Computed values

In the lab, MnSi (P213) shows a density of 5.826 g/cm³ (X-ray). Within r2SCAN, manganese monosilicide in Cmcm is found to have a density of 5.57 g/cc, a decomposition energy ΔE_d (compound minus competing phases) of 132 meV atom⁻¹, an E_coh of 4.15 eV atom⁻¹ and a N(E_F) of 0.53 per eV per atom. GaBAs2 in I-42d was studied in r2SCANh, where its theoretical energy band gap equals 1.56 eV. Within r2SCAN, Ba2CuO2(BO3) in C2/m is found to have a density of 4.87 g/cc, a decomposition energy ΔE_d (compound minus competing phases) of 66 meV atom⁻¹ and an E_coh of 5.50 eV atom⁻¹. VNi8Si2 in Immm (double counting: fixed, bands: pbesol, kelvin: 600) was studied in PBEsol+DMFT at 600 K with a fixed double counting, paramagnetic, where its paramagnetic DMFT band gap equals 0.0 eV, its DMFT mass renormalization equals 1.31, its Sommerfeld coefficient γ per formula unit from DMFT equals 11.5 mJ/(mol K²), its largest long-lived local moment of the paramagnet along a single axis from dynamical mean-field theory equals 0.19 Bohr magnetons and its max. local √⟨m_z²⟩ (DMFT) equals 1.86 Bohr magnetons. The (001) surface of SnGeS3 in Pnma was studied in r2SCAN+rVV10, where its ionization energy equals 5.83 eV. When CuMg0.5Mn1.5O4 (alloy, spinel, Fd-3m) is measured, the saturation moment per atom is 0.546 μB (4.2 K, treated at 700 C in N2, cooled very slowly). Within r2SCAN+U, Cu2MgMn3O8 in P4332 is found to have a max. atomic moment of 2.79 Bohr magnetons, a μ_0M_s of 0.73 T and a ferromagnetic stabilization energy relative to the lowest competing magnetic order of 12 meV per magnetic atom. Within r2SCAN+U, NiGaO3 in R3 is found to have a net spin moment of 0.20 Bohr magnetons per atom. Fe4Ir in I4/mmm was studied in r2SCAN, where its shear elastic modulus equals 91 GPa and its Young's modulus equals 237 GPa. Al5N6 in Imm2 was studied in HSE06, where its theoretical minimum vertical gap between the valence and conduction bands equals 1.65 eV. NbPtGe in Pnma was studied in r2SCAN, where its net spin moment equals 0.00 Bohr magnetons per atom. Within r2SCAN, Os2Si in Pnma is found to have a density of 16.97 g/cc, a decomposition energy ΔE_d (compound minus competing phases) of 49 meV atom⁻¹, an E_coh of 7.17 eV atom⁻¹ and a N(E_F) of 0.54 per eV per atom. NbMnSi in P-62m (double counting: fixed, bands: r2scan, kelvin: 600) was studied in r2SCAN+DMFT at 600 K with a fixed double counting, paramagnetic, where its paramagnetic DMFT band gap equals 0.0 eV, its largest long-lived local moment of the paramagnet along a single axis from dynamical mean-field theory equals 0.76 Bohr magnetons and its max. local √⟨m_z²⟩ (DMFT) equals 2.05 Bohr magnetons.